DFT results

Within HSE06 on r2SCAN+rVV10 geometries, orthorhombic antipolar Hf<sub>0.5</sub>Zr<sub>0.5</sub>O<sub>2</sub> (space group No. 61, Pbca) containing silicon on 6.25% of its cation sites (clamped to the polar phase's (111) plane at +3% biaxial strain, in its own lowest orientation, one quasi-random Hf15Zr15Si2O64 cell) (remark: not checked against measurements) is found to have an energy difference ΔE w.r.t. the monoclinic (m) film of 93.9 meV per formula unit.